Tl3CrNp2S6 [No. 12] by r²SCAN shifted to the HSE06 gap → refractive index at long wavelengths 3.12, electronic permittivity 9.70, refractive index at 589 nm 2.73, birefringence at long wavelengths 0.447, birefringence at 589 nm 0.485, onset of direct absorption at 1 per μm 1.02 eV
BaSr2Eu2Cl10 [No. 139] by r²SCAN+rVV10 shifted to the HSE06 gap → refractive index at long wavelengths 1.69, electronic permittivity 2.85, refractive index at 589 nm 1.71, birefringence at long wavelengths 0.001, birefringence at 589 nm 0.001, Abbe number 43
Ca2Al2SiO7 [No. 4] by r²SCAN shifted to the HSE06 gap → refractive index at long wavelengths 1.65, electronic permittivity 2.73, refractive index at 589 nm 1.67, birefringence at long wavelengths 0.002, birefringence at 589 nm 0.002, Abbe number 63 [experiment: Ca2Al2SiO7 (gehlenite, P-421m): refractive index = 1.669 (at 589 nm), size of the birefringence = 0.011]
CsNaTcBr6 [P-31c] by r²SCAN+rVV10 shifted to the HSE06 gap → refractive index at long wavelengths 1.86, electronic permittivity 3.46, refractive index at 589 nm 1.96, birefringence at long wavelengths 0.006, birefringence at 589 nm 0.020, Abbe number 9.6
K2PbRh2O6 [No. 12] by r²SCAN shifted to the HSE06 gap → refractive index at long wavelengths 2.38, electronic permittivity 5.68, refractive index at 589 nm 2.66, birefringence at long wavelengths 0.597, birefringence at 589 nm 0.899, onset of direct absorption at 1 per μm 2.75 eV
Ni2As2O7 [No. 1] by r²SCAN+U shifted to the HSE06 gap → refractive index at long wavelengths 1.87, electronic permittivity 3.49, refractive index at 589 nm 1.90, birefringence at long wavelengths 0.031, birefringence at 589 nm 0.032, Abbe number 38
Cs3La2SmS6 [C2/m] by r²SCAN+rVV10 shifted to the HSE06 gap → refractive index at long wavelengths 2.15, electronic permittivity 4.63, refractive index at 589 nm 2.25, birefringence at long wavelengths 0.075, birefringence at 589 nm 0.093, Abbe number 14
TlGaUBr6 [No. 163] by r²SCAN+U shifted to the HSE06 gap → refractive index at long wavelengths 1.93, electronic permittivity 3.72, refractive index at 589 nm 2.01, birefringence at long wavelengths 0.061, birefringence at 589 nm 0.082, onset of direct absorption at 1 per μm 2.60 eV
K2CeS3 [C2/m] by r²SCAN+rVV10 shifted to the HSE06 gap → refractive index at long wavelengths 2.24, electronic permittivity 5.04, refractive index at 589 nm 2.54, birefringence at long wavelengths 0.172, birefringence at 589 nm 0.336, onset of direct absorption at 1 per μm 2.53 eV
Rb3Pu(PO4)2 [No. 12] by r²SCAN shifted to the HSE06 gap → refractive index at long wavelengths 1.60, electronic permittivity 2.57, refractive index at 589 nm 1.62, birefringence at long wavelengths 0.016, birefringence at 589 nm 0.018, Abbe number 69
mullite-type Al8O5(BO4)(BO3)3 by r²SCAN shifted to the HSE06 gap → refractive index at long wavelengths 1.59, electronic permittivity 2.52, refractive index at 589 nm 1.60, birefringence at long wavelengths 0.031, birefringence at 589 nm 0.032, Abbe number 87
CsNaRuCl6 [No. 5] by r²SCAN+rVV10 shifted to the HSE06 gap → refractive index at long wavelengths 1.79, electronic permittivity 3.21, refractive index at 589 nm 1.85, birefringence at long wavelengths 0.036, birefringence at 589 nm 0.121, onset of direct absorption at 1 per μm 1.93 eV
Cs2Rb2PuO6 [No. 12] by r²SCAN shifted to the HSE06 gap → refractive index at long wavelengths 1.82, electronic permittivity 3.32, refractive index at 589 nm 1.89, birefringence at long wavelengths 0.031, birefringence at 589 nm 0.036, onset of direct absorption at 1 per μm 3.77 eV
TlNpSnBr6 [No. 163] by r²SCAN+rVV10 shifted to the HSE06 gap → refractive index at long wavelengths 1.96, electronic permittivity 3.84, refractive index at 589 nm 2.02, birefringence at long wavelengths 0.021, birefringence at 589 nm 0.021, Abbe number 22
LaAg2O4 [No. 15] by r²SCAN shifted to the HSE06 gap → refractive index at long wavelengths 2.68, electronic permittivity 7.20, refractive index at 589 nm 2.43, birefringence at long wavelengths 0.378, birefringence at 589 nm 0.725, onset of direct absorption at 1 per μm 1.71 eV
CuHf2F11 [C2/c] by r²SCAN shifted to the HSE06 gap → refractive index at long wavelengths 1.64, electronic permittivity 2.67, refractive index at 589 nm 1.68, birefringence at long wavelengths 0.098, birefringence at 589 nm 0.119, Abbe number 15